Simulation summary

When the ZnAl2Se4(101) surface (I-42m, No. 121) (t_film = 4.9 Å) is calculated with BLYP, the electron affinity is 4.48 eV.
We ran DFT-r2SCAN on TiV6Mn2 (C2/m) and found that its density of states within about 0.2 eV of the Fermi level is 0.949 states/eV per atom.
When AuIn3 (Pmmn, No. 59) is calculated with DFT-r2SCAN, the volume is 23.6 Å³ per atom.
When a neutral platinum antisite on the palladium site (PtPd) (site 1 of 2) in CrPtPd6 (P4/mmm, No. 123) (calculated in a cell of 32 atoms) is calculated with DFT-r2SCAN (remark: doubtful), the net spin moment of the cell is 7.624 μB.
When the Ga4AlN2As3(11-20) surface (R3m, No. 160) (t_film = 7.3 Å) is calculated with DFT-r2SCAN, the ionization potential is 5.28 eV.
We ran DFT-PBEsol on the ordered BaCd0.5Zn0.5OS(11-20) surface (P3m1, No. 156) (t_film = 4.1 Å) and found that its electron affinity is 1.89 eV.
We ran DFT-HSE06 on ordered Ba0.5Sr1.5Zn4AlSn3 (Fmm2, No. 42) and found that its energy of mixing from Ba2Zn4AlSn3 and Sr2Zn4AlSn3 in the P-4m2 structure is 1.921 meV/atom.
When the TiTa4Mo5(110) surface (P4/mmm, No. 123) (t_film = 6.8 Å) is calculated with HISS (remark: doubtful), the density of states within about 0.2 eV of the Fermi level is 0.645 states/eV per atom.
When a rhodium-for-tungsten substitution (RhW) in monoclinic MgWO4 (on 1 of 8 sublattice sites) is calculated with DFT-r2SCAN (remark: doubtful: two programs disagree under PBEsol), the substitution energy is 8.34 eV.
We ran DFT-PBEsol on A15 Nb3Pt and found that its density of states within about 0.4 eV of the Fermi level is 1.093 states/eV per atom.
We ran DFT-PBEsol on a vanadium-for-hafnium substitution (next to 10 Hf and 2 Si) in Hf8Si (I4/mmm, No. 139) (on 1 of 24 sublattice sites) and found that its density of states within about 0.4 eV of the Fermi level is 1.030 states/eV per atom.
When Al3Ga3PAs5 (R3) is calculated with DFT-HSE06, the volume is 22.4 Å³ per atom.
When a hydrogen-for-oxygen substitution (HO) (2-fold site) in wolframite-type ZnMoO4 (on 1 of 16 sublattice sites) is calculated with DD-r²SCANH, the computed widest gap near the Fermi level is 2.892 eV, the computed gap between filled and empty levels is 2.892 eV, the net spin moment of the cell is 1 μB and the largest spin moment on one atom is 0.506 μB. In the lab, undoped ZnMoO4 (wolframite, P2/c) shows a band gap of 3.22 eV.
When Hf2Zr7 (P-62m) is calculated with WC (remark: doubtful: it includes the strain energy of another functional's geometry), the energy of formation is 0.03 eV per atom.
When hP12-WB2 (P63/mmc) is calculated with SOGGA11, the density of states within about 0.4 eV of the Fermi level is 0.280 states/eV per atom.
We ran DFT-PBEsol on Mn2Pd6Ag (C2/m, No. 12) (remark: not the ground state) and found that its net moment is 1.04 μB per atom.
We ran DFT-HSE06 on RaAgPoF (P4/nmm) and found that its lattice constant a is 4.722 Å, its lattice constant c is 9.989 Å, its density is 8.378 g/cm³, its mean distance to the nearest neighbour is 2.875 Å and its shortest distance between two atoms is 2.770 Å.
When MnFeBr4 (R-3m, No. 166) is calculated with DFT-r2SCAN (remark: doubtful: the run may have ended in a false, metastable or unconverged electronic or spin state), the density of states within about 0.4 eV of the Fermi level is 0.375 states/eV per atom and the spin polarisation near the Fermi level is -99.99 %.
We ran r²SCAN-L on a neutral chromium vacancy (VCr) (site 2 of 4) in Ta3Cr8Ga (P3m1, No. 156) (calculated in a cell of 36 atoms) and found that its density of states within about 0.4 eV of the Fermi level is 0.904 states/eV per atom.
When a cesium-for-barium substitution (CsBa) (11-fold site) in orthorhombic BaSi2 (Pnma, No. 62) (12.5% Cs doping) is calculated with DFT-HSE06, the computed widest gap near the Fermi level is 1.245 eV and the computed gap between filled and empty levels is 0.000 eV. Measurements on undoped BaSi2 (Pnma) find a band gap of 1.3 eV.
When the (0001) surface of Ta5W2 (R-3m) (13.0 Å film) is calculated with DFT-HSE06, the work function is 3.70 eV.
When the (110) surface of NiPS (Pca21) (7.7 Å film) is calculated with DFT-r2SCAN, the work function is 5.23 eV.
We ran DFT-HSE06 on ordered Ga0.5Al0.5Sb (R3m, No. 160) and found that its computed widest gap near the Fermi level is 1.163 eV and its computed gap between filled and empty levels is 1.163 eV.
We ran DFT-HSE06 on the (010) surface of In3Ga2AsSb4 (Cm) (6.7 Å film) and found that its computed smallest direct gap is 0.839 eV.